LDA (VWN) gives a two-dimensional (2D) nanosheet of Cl1 Sc1 [R-3m, rhombohedral] (layer count 3) an electronic density of states near the Fermi level (within about 0.2 eV) of 1.826 states/eV per atom.

r²SCAN gives Hf1 N2 Ti1 Zr2 [Amm2, orthorhombic] an electronic density of states near the Fermi level (within about 0.2 eV) of 0.446 states/eV per atom.

rev-vdW-DF2 predicts that the (110) surface of MgSc3Ir2 [P4/mmm] (8.8 Å film) (remark: doubtful) has an electronic density of states near the Fermi level (within about 0.2 eV) of 0.832 states/eV per atom.

HISS predicts that Ag4 Cu1 Zn5(110) [P4/mmm, tetragonal] (slab thickness = 8.4 Å) (remark: doubtful) has an electronic density of states near the Fermi level (within about 0.2 eV) of 0.181 states/eV per atom.